{"compound": "D022 titanium trialuminide", "system": "Pd_Al defect (site 2 of 2), site fraction 1/27", "method": "r2SCAN+SOC", "substitutional energy [eV]": -0.11}
{"compound": "Föppl-structure lithium peroxide", "system": "Re_Li defect (site 1 of 2), site fraction 1/16", "method": "PET-OMat-S (machine-learned potential)", "substitutional energy [eV]": -3.87}
{"compound": "Nb3B2", "space_group": "No. 127", "system": "Mo_Nb defect (6-fold site), site fraction 1/18", "method": "optB88-vdW", "remark": "doubtful: it includes the strain energy of another functional's geometry", "substitutional energy [eV]": 0.40}
{"compound": "YSc6N7", "space_group": "No. 71", "system": "As_N defect (site 4 of 4), site fraction 1/14", "method": "DFT (LDA)", "remark": "doubtful: it includes the strain energy of another functional's geometry", "substitutional energy [eV]": 4.55}
{"compound": "YFeCo3B", "space_group": "P6/mmm", "system": "C substituting for B, 1 in 6", "method": "r2SCAN+rVV10", "remark": "doubtful: it includes the strain energy of another functional's geometry", "substitutional energy [eV]": 0.89}
{"compound": "tetragonal strontium titanate", "system": "W_Ti defect, site fraction 1/8", "method": "hybrid DFT (HSE06)", "remark": "doubtful: it includes the strain energy of another functional's geometry", "substitutional energy [eV]": 4.81}
{"compound": "Ag2HfCl6", "system": "Zn_Ag defect in a sheet, site fraction 1/8", "method": "DFT (r2SCAN)", "substitutional energy [eV]": 0.49}
{"compound": "TiNb5", "space_group": "No. 12", "system": "W_Ti defect, site fraction 1/4", "method": "DFT (LDA)", "remark": "doubtful: it includes the strain energy of another functional's geometry", "substitutional energy [eV]": -0.20}
{"compound": "ordered Mg0.5Zn0.5Se0.5Te0.5", "space_group": "No. 160", "system": "Bi_Se defect, site fraction 1/16", "method": "DFT (r2SCAN)", "substitutional energy [eV]": 3.61}
{"compound": "FePdNi2N", "space_group": "No. 123", "system": "Al_Fe defect, site fraction 1/6", "method": "DFT-PBEsol", "substitutional energy [eV]": -1.42}
{"compound": "AuCu6Sn5", "space_group": "No. 187", "system": "Pd_Cu defect (site 1 of 3), site fraction 1/18", "method": "r2SCAN+rVV10", "remark": "doubtful", "substitutional energy [eV]": -1.03}
{"compound": "MgAgZn", "space_group": "P-6m2", "system": "Li substituting for Zn, 1 in 12", "method": "BEEF-vdW", "remark": "doubtful: it includes the strain energy of another functional's geometry", "substitutional energy [eV]": -0.23}